We ran RPBE//rev-vdW-DF2 on the step in which adsorbed MoF5 and adsorbed H react to give adsorbed MoF4 and adsorbed HF on Mo(110) (remark: this method puts whole depositions too far uphill) and found that its reaction energy (each species adsorbed separately) is 1.02 eV.